DFT results

We ran PET-OMAD-S (machine-learned potential) on VMo$_{4}$ intermetallic in Fmmm (-3% [100] uniaxial strain) and found that its strain energy is 13.73 meV atom⁻¹ and its longitudinal stress in uniaxial tension (+) or compression (−) is -9.960 GPa.

When PbSi2N4 in Pm is calculated with GGA-PBEsol (remark: doubtful), the direction-averaged hole mass m$_{h}$ (harmonic mean) is 2.229 m0.

We ran LDA on an isolated sheet of Ga1 In1 S1 Se1 and found that its calculated direct band gap is 1.350 eV.

We ran r²SCAN on an isolated sheet of Re1 S3 Se1 W1 (constrained to the NbWS$_{3}$Se lattice) (remark: doubtful) and found that its vacuum work function is 4.48 eV.

When Sn3O in P312 is calculated with MACE-MPA-0 (machine-learned potential), the enthalpy of formation is -0.42 eV per atom.

When PbFCl-type zirconium oxide sulfide (ε$_{biax}$ = +1.5% in the (001) plane, all other strains zero) is calculated with GW (G₀W₀@PBE), the calculated direct band gap is 1.778 eV.

When Mn6AuZnN2 in P4/mmm is calculated with SCAN, the calculated band-gap energy is 0.00 eV.

When Br1 Cl1 N2 Zr2 in Pmm2 (ε$_{biax}$ = +1.6% in the (001) plane, all other strains zero) is calculated with LDA (VWN), the calculated band-gap energy is 1.61 eV.